Simulation summary

formula, case, functional, remark, result
Al(C2H5)Cp adsorbed on Al/Cu-terminated θ-CuAl2(101), -, r2SCAN+rVV10//rev-vdW-DF2, the same calculation in rev-vdW-DF2 missed its lab check, "formation energy relative to Al(s), CH4(g) and H2(g) 6.83 eV"
dissociation of adsorbed AlI3 into adsorbed AlI2 and I on PF3-precovered Al/Rh-terminated RhAl(110) (3.0 PF3/nm²), surface cell area 1.01 nm², harmonic transition-state theory on rev-vdW-DF2, "this method missed its lab check on clean surfaces' barriers; the layer rearranges into a higher form than its reference, and a lower one may exist; no saddle, as the path falls straight to the products; may be too fast, as any rise to the separated fragments isn't counted", decadic logarithm of the reactive sticking coefficient at 300 °C in the absence of blocking by the layer 0.0